Calculated properties

Task: estimate the HSE06 result for Cu3Sn2Bi (space group P63/mmc).
Answer: calculated electronic band gap 0.00 eV

Task: estimate the AM05 result for hexagonal vanadium disilicide.
Answer: calculated electronic band gap 0.00 eV
Experimentally, it has a band gap of 0 eV (a metal, no gap).